Calculated properties

r²SCAN run on wurtzite AlN, O–Ge defect pair (O(N)–Ge(Al)), in its lowest form at each charge (remark: not checked against measurements) finished: algebraically smallest eigenvalue of Pij, the elastic dipole tensor, in the 0 charge state (positive if the crystal expands) = 3.4 eV, P2 (q = 0), elastic dipole tensor eigenvalue with P1 ≤ P2 ≤ P3 (positive for expansion) = 3.4 eV, P1 in the 0 charge state (elastic dipole principal values ordered P1 ≥ P2 ≥ P3, positive for dilatation of the crystal) = 16.1 eV
r2SCAN-D4//PBE0-D3(BJ) run on gas-phase reaction Si(nBu)(NMe2)3 → Si(NMe2)3 + nBu finished: bond dissociation enthalpy at 298 K = 333.7 kJ mol⁻¹